Simulation summary

α-cristobalite SiO2(101) surface with 4.9 single silanol groups per nm², O atom (in C4H10InO3; bonded to 2 O) of the adsorbed product of the step O-InEt2* + O3 → O-InEt(OOOEt)* (earlier: InEt3 binds at O-H and loses Et as C2H6), θ = 0.61 nm⁻²
functional: PBEsol ΔSCF on r2SCAN+rVV10 geometries
remark: not checked against measurements; the product may have lower forms
core-level shift of O 1s with respect to the O bonded to 2 O in gaseous O3: -6.90 eV

Si2N2O on Si(001), O atom (bonded to 2 Si at 1.60 to 1.62 Å with an angle of 116°; 2.6 Å from the defect's centre; 4.1 Å into the amorphous Si2N2O from the other interface) at a Si dangling bond (backed by two N and one O) with added OH (charge 0; 3.9 Å into the amorphous Si2N2O from the interface) in a stack
functional: HSE06 ΔSCF
remark: atoms' shifts narrowly missed their lab check; one small model of the interface
O 1s core-electron binding energy shift (ΔCEBE), zeroed at the interior average of the amorphous Si2N2O film without the defect: 0.74 eV

amorphous indium-gallium oxide (2:1 In:Ga), O atom (neighbours In at 2.08 Å (which has 5 O), In at 2.13 Å (6 O), In at 2.27 Å (6 O), In at 2.47 Å (7 O)), pristine structure from quench run 8
functional: r2SCAN ΔSCF
remark: not checked against measurements; a learned potential made the glass
O 1s BE shift vs. mean O BE of the defect-free film: -0.13 eV

SiO2 on Si0.75Ge0.25(110) strained to Si, O atom (bonded to 2 Si at 1.61 Å with an angle of 146°; 3.5 Å from the defect's centre; 5.0 Å into the amorphous SiO2 from the interface) at an O vacancy (charge 0; 3.4 Å into the amorphous SiO2 from the interface) in a stack
functional: PBEsol ΔSCF on HSE06 geometries
remark: atoms' shifts narrowly missed their lab check; one small model of the interface
ΔEB(O 1s) relative to the same atom in the defect-free system: -0.10 eV
initial-state contribution to the O 1s core-level shift relative to the same atom without the defect: -0.10 eV
final-state relaxation contribution to the O 1s BE shift vs. the same atom with no defect: 0.00 eV

a-Al2O3 on a-InGaZnO4, O atom (bonded to 3 Al at 1.81 to 1.88 Å; 4.8 Å into the amorphous Al2O3 from the interface) in a stack
functional: r2SCAN ΔSCF on HSE06 geometries
remark: atoms' shifts narrowly missed their lab check; one small model of the interface
O 1s chemical shift from the average binding energy in the bulk-like region of the amorphous Al2O3: -0.48 eV

a-SiO2 on a-InGaZnO4, O atom (bonded to 1 W at 1.81 Å, 1 Ga at 1.91 Å and 1 In at 2.34 Å; bonded to the added W; 6.3 Å into the amorphous InGaZnO4 from the other interface) at W on Ga's site with added H (charge +4; 6.8 Å into the amorphous InGaZnO4 from the interface) in a stack
functional: HSE06 ΔSCF
remark: atoms' shifts narrowly missed their lab check; one small model of the interface; includes a wider rearrangement of the stack; an unsure alignment
O 1s core-electron binding energy shift (ΔCEBE), zeroed at the interior average of the amorphous InGaZnO4 film without the defect: 2.23 eV

W(001)/o-Hf0.5Zr0.5O2/W(001) capacitor, O atom (bonded to 2 Hf at 2.09 to 2.10 Å and 2 Zr at 2.16 to 2.49 Å; 2.4 Å from the defect's centre; 3.5 Å into the orthorhombic Hf0.5Zr0.5O2 from the electrode's outer plane that the polarization points towards) at an O vacancy (4.1 Å into the orthorhombic Hf0.5Zr0.5O2 from the electrode's outer plane that the polarization points towards) in a stack
functional: r2SCAN ΔSCF
remark: atoms' shifts narrowly missed their lab check; one small model of the interface
ΔEB(O 1s) relative to the same atom in the defect-free system: 0.06 eV

zircon (ZrSiO4), H-P pair (H_i–P_Si), charge 0, atom: O with 1 P at 1.63 Å and 2 Zr at 2.13 to 2.19 Å, 1.6 Å from the defect
functional: r2SCAN ΔSCF
remark: such values missed their lab check
O 1s core-level binding energy shift from the defect-free crystal: 0.13 eV
initial-state component of the oxygen 1s XPS chemical shift, referenced to the defect-free host: 0.35 eV
final-state term of the O 1s CLS (referenced to the defect-free bulk): -0.22 eV

In-Ga-Zn oxide (amorphous, 4:2:3 metal atomic ratio), O atom (neighbours In at 2.00 Å (which has 5 O), In at 2.04 Å (5 O), In at 2.10 Å (5 O); 2.44 Å from the defect) at an O vacancy holding two H (charge 0; as two H on metals; the missing O was bonded to 1 In, 1 Ga and 2 Zn; nearest metals Ga at 1.6 Å, Zn at 1.9 Å, In at 2.5 Å, Zn at 2.7 Å and Zn at 3.4 Å)
functional: LAK ΔSCF on r2SCAN geometries
remark: not checked against measurements; a learned potential made the glass
O 1s BE shift vs. mean O BE of the defect-free film: -0.55 eV

In-Ga-Zn oxide (amorphous, 3:2:1 metal atomic ratio), O atom (neighbours Ga at 1.87 Å (which has 4 O), In at 2.08 Å (5 O), Zn at 2.08 Å (5 O), In at 2.20 Å (6 O)), pristine structure from quench run 8
functional: LAK ΔSCF on r2SCAN geometries
remark: not checked against measurements; a learned potential made the glass
O 1s BE shift vs. mean O BE of the defect-free film: 0.58 eV

amorphous gallium-zinc oxide (5:1 Ga:Zn), O atom (of a hydroxyl; neighbours Ga at 1.84 Å (which has 4 O), Zn at 2.08 Å (4 O); H at 0.981 Å; 0.98 Å from the defect) at interstitial H (charge +1; as a hydroxyl; nearest metals Ga at 2.4 Å, Zn at 2.5 Å, Ga at 3.0 Å, Ga at 3.1 Å and Ga at 3.2 Å)
functional: HSE06 ΔSCF on r2SCAN geometries
remark: a learned potential made the glass; without the cell's charged background, about 0.2 eV higher per unit of positive charge
O 1s BE shift vs. mean O BE of the defect-free film: 1.69 eV

SiO2 on the polar faces of Al0.25Ga0.75N, O atom (bonded to 1 Si at 1.63 Å and 2 Ga at 1.93 to 2.06 Å; 1.8 Å from the defect's centre; 0.6 Å into the amorphous SiO2 from the interface at the metal face (0001) of Al0.25Ga0.75N) at a Ga dangling bond (backed by three N) with added F (charge 0; at the interface at the metal face (0001) of Al0.25Ga0.75N) in a stack
functional: PBEsol ΔSCF on HSE06 geometries
remark: atoms' shifts narrowly missed their lab check; one small model of the interface; the passivant doesn't stay bonded at the defect; the defect has rebonded away from its first site
O 1s core-electron binding energy shift (ΔCEBE), zeroed at the interior average of the amorphous SiO2 film without the defect: -0.74 eV
initial-state term of the O 1s XPS chemical shift, measured from the mean peak position within the amorphous SiO2 layer of the model without the defect: 0.39 eV
final-state contribution to the O 1s core-level shift relative to the mean line inside defect-free amorphous SiO2: -1.13 eV

a-ZrO2 on a-Al2O3, O atom (bonded to 1 Al at 1.75 Å and 1 Zr at 1.94 Å with an angle of 177°; 1.5 Å from the defect's centre; 0.4 Å into the amorphous Al2O3 from the interface) at an O vacancy (charge +2; 0.5 Å into the amorphous Al2O3 from the interface) in a stack
functional: HSE06 ΔSCF
remark: atoms' shifts narrowly missed their lab check; one small model of the interface; includes a wider rearrangement of the stack; includes this model's interface dipole; not converged with the cell's size
O 1s core-electron binding energy shift (ΔCEBE), zeroed at the interior average of the amorphous ZrO2 film without the defect: 0.51 eV

In-Ga-Zn oxide (amorphous, 2:1:2 metal atomic ratio), O atom (of a hydroxyl; neighbours Zn at 2.13 Å (which has 5 O), In at 2.21 Å (6 O), Zn at 2.21 Å (5 O); H at 0.965 Å; 0.96 Å from the defect) at interstitial H (charge -1; as a hydroxyl; nearest metals In at 2.7 Å, Zn at 2.7 Å, Zn at 2.7 Å, Ga at 2.9 Å and Zn at 3.0 Å)
functional: r2SCAN ΔSCF
remark: a learned potential made the glass; metals trap two of the electrons, and in HSE06 such forms are almost never as stable as charge +1; includes a lasting rearrangement of the glass; without the cell's charged background, about 0.2 eV higher per unit of positive charge
O 1s BE shift vs. mean O BE of the defect-free film: 1.07 eV

amorphous In-Ga oxide (In:Ga = 1:5), O atom (neighbours Ga at 1.86 Å (which has 4 O), Ga at 2.00 Å (5 O), Ga at 2.05 Å (5 O), In at 2.42 Å (6 O); 2.88 Å from the defect) at interstitial H (charge -1; as H on metal; nearest metals Ga at 1.9 Å, In at 1.9 Å, Ga at 3.0 Å, Ga at 3.2 Å and Ga at 3.5 Å)
functional: HSE06 ΔSCF on r2SCAN geometries
remark: not checked against measurements; a learned potential made the glass; usually not the lowest form at this charge; without the cell's charged background, about 0.2 eV higher per unit of positive charge
O 1s BE shift vs. mean O BE of the defect-free film: 0.54 eV

Si(100)-p(2×2) (clean, buckled dimers), O atom (bonded to Mo, and to Si of the surface; O-Mo 1.89 Å, O-surface Si 1.68 Å) of intact adsorbed MoO2Cl2, θ = 0.85 nm⁻²
functional: PBEsol ΔSCF on r2SCAN+rVV10 geometries
remark: not checked against measurements; at best metastable, as a reacted form is lower; less sure, as electrons probably drifted into a level that the hole pulls down
O 1s binding energy shift relative to O bonded to Mo in gas-phase MoO2Cl2: -2.27 eV